DFT results

formula & symmetry & case & theory & remark & result \\
\hline
UBi$_2$O$_6$ & P$\bar{3}$m1 & (11$\bar{2}$0) facet, 3.9 Å thick film & PBEsol+U & - & computed smallest direct gap 2.748 eV \\
ZrTe$_3$ & P2$_1$/m & substitutional Ti impurity at the Zr site, 1 out of 8 & r2SCAN+D3(BJ) & - & lattice constant a 5.895 Å; lattice constant b 3.900 Å; lattice constant c 10.19 Å; mean distance from the doped site to its 8 nearest neighbours 2.934 Å; change in volume per atom -0.847 % \\
Cd$_6$Zn$_6$S$_9$TeSe$_2$ & P31m & - & MACE-MPA-0 (machine-learned potential) & - & volume 25 Å³/atom \\
SrAg2Te2 & P-3m1 & neutral Te vacancy, 45-atom cell & HSE06 & - & computed widest gap near the Fermi level 2.027 eV; computed gap between filled and empty levels 2.027 eV \\
Sc2PdAg & P4/mmm & - & PBEsol & - & elastic constant C13 92.65 GPa; elastic constant C33 128.4 GPa; elastic constant C44 44.01 GPa; Poisson's ratio (Hill average) 0.362; longitudinal speed of sound in a polycrystal 4.646 km/s; transverse speed of sound in a polycrystal 2.162 km/s \\
TiS$_3$ & P2$_1$/m & substitutional Co impurity at the Ti site, 1 out of 8 & vdW-DF-C09 & doubtful: the moment doesn't fit the electron count, so bands are partly filled on this k-mesh & net spin moment of the cell 0.740 μB; largest spin moment on one atom 0.346 μB \\
TiCoGe & - & (10$\bar{1}$0) surface slab, approximately 10 Å thick, indexed in the ordered unit cell, with Mo on the outermost Co sites & HSE06 & - & density of states within about 0.2 eV of the Fermi level 0.468 states/eV per atom \\
ScTi4In5 & P4/mmm & (110) surface, 8.5 Å film & PBEsol & - & work function 4.1 eV \\
CoNi2Cu5 & Pm & neutral Ni vacancy (next to 1 Co, 7 Cu and 4 Ni), 32-atom cell & HSE06 & - & density of states within about 0.4 eV of the Fermi level 0.252 states/eV per atom; spin polarisation near the Fermi level -15.26 %; net spin moment of the cell 13.87 μB; largest spin moment on one atom 2.226 μB \\
WNb$_2$CN$_2$ & P$\bar{6}$m2 & - & PBEsol+DMFT & - & largest lasting moment of a d shell in the paramagnet 0.013 μB; largest instantaneous moment of a d shell 1.623 μB \\
elpasolite Rb$_2$NaCrF$_6$ & - & substitutional Sr impurity at the Rb site, 1 out of 6 & HSE06 & - & computed widest gap near the Fermi level 3.331 eV; computed gap between filled and empty levels 0.000 eV; net spin moment of the cell 10 μB; largest spin moment on one atom 2.987 μB \\
Pt5AgSi & P4/mmm & neutral Pt vacancy (11-fold site), 28-atom cell & r2SCAN & - & density of states within about 0.4 eV of the Fermi level 0.672 states/eV per atom \\